Computed values

1. tetragonal VNi14Cu (P4/mmm): r2SCAN+SOC V orbital moment for magnetization along the c axis -0.012 Bohr magnetons, Cu orbital moment for magnetization along the c axis -0.002 Bohr magnetons, m_orb(V) for M ∥ a -0.010 Bohr magnetons, m_orb(Cu) for M ∥ a 0.003 Bohr magnetons